{"compound": "Tl₂TaRb₅As₄", "space_group": "Pnma, orthorhombic", "method": "r2SCAN+rVV10", "energy above hull (E_hull) [meV per atom]": 0.0, "cohesive energy per atom [eV atom⁻¹]": 3.03, "volumetric mass density [g/cm^3]": 5.35, "energy of formation including the spin-orbit interaction [eV atom⁻¹]": -0.579}